Calculated properties

| compound | space group | case | theory | remark | result |
|---|---|---|---|---|---|
| zinc-blende GaAs | F-43m | vacancy of Ga, charge 0, spin 3/2, about C3v symmetry, nucleus: As with 4 Ga at 2.45 to 2.47 Å, 7.96 Å from the atom with the most spin, mean of 3 alike | DFT-HSE06 | - | ⁷⁵As nuclear quadrupole coupling constant 11.3 MHz; nuclear quadrupole coupling asymmetry η 0.55; atomic spin population (Voronoi partitioning) 0.037 electrons; net s-electron spin within the atom's projector augmented-wave sphere 0.001 electrons; p-projected spin magnetization within the atom's PAW sphere 0.021 electrons |
| 4H-SiC | P63mc | As on Si's site next to interstitial O, 4H polytype, charge 0, spin 1/2, on the quasi-cubic site of Si, about C1 symmetry, nucleus: As with 4 C at 1.89 to 1.92 Å, part of the defect, 3.66 Å from the atom with the most spin | DFT-HSE06 | this charge is never the stable one; probably depends on the cell's size | ⁷⁵As nuclear quadrupole coupling constant -27.6 MHz; nuclear quadrupole coupling asymmetry η 0.56; atomic spin population (Voronoi partitioning) 0.007 electrons; net s-electron spin within the atom's projector augmented-wave sphere 0.004 electrons; p-projected spin magnetization within the atom's PAW sphere 0.001 electrons; d contribution to the site's PAW-sphere spin magnetisation 0.001 electrons |
| β-Si3N4 | P63/m | As on Si's site, charge 0, spin 1/2, about Cs symmetry, nucleus: As with 4 N at 1.84 to 1.93 Å, part of the defect and with the most spin | DFT-HSE06 | this charge is never the stable one | ⁷⁵As nuclear quadrupole coupling constant -52.9 MHz; nuclear quadrupole coupling asymmetry η 0.28; atomic spin population (Voronoi partitioning) 0.300 electrons; net s-electron spin within the atom's projector augmented-wave sphere 0.198 electrons; p-projected spin magnetization within the atom's PAW sphere 0.039 electrons; d contribution to the site's PAW-sphere spin magnetisation 0.012 electrons |
| α-quartz SiO2 | P3221 | As on Si's site next to interstitial O, charge 0, spin 1/2, about C1 symmetry, nucleus: As with 5 O at 1.71 to 1.78 Å, part of the defect, 1.72 Å from the atom with the most spin | r2SCAN on HSE06 geometries | - | ⁷⁵As nuclear quadrupole coupling constant -52.2 MHz; atomic spin population (Voronoi partitioning) -0.021 electrons |